Simulation summary

Formula	Space group	Theory	r2SCAN band gap before spin-orbit correction [eV]
Cu2CrSe4	I-42m	DFT (r2SCAN)	0.22
K3YSc2S6	C2/m	DFT (r2SCAN)	2.31
LaSAt	R-3m	DFT (r2SCAN)	2.56
C15H18BrNO4S	P21	DFT (r2SCAN)	3.89
Rb2LiTlTe2	Ibam	DFT (r2SCAN)	1.55
P3N3Br3F3	Cmc21	DFT (r2SCAN)	5.02
BaAl4Sb2O12	I4/m	DFT (r2SCAN)	4.38
C20H13IO2S	P-1	DFT (r2SCAN)	3.00
SrGa2Br8	C2/m	DFT (r2SCAN)	3.60
CsRbSe	Pnma	DFT (r2SCAN)	2.61
MgSeO3	Pnma	DFT (r2SCAN)	4.66
Ba2UO2(PO4)2	P-1	DFT (r2SCAN)	2.52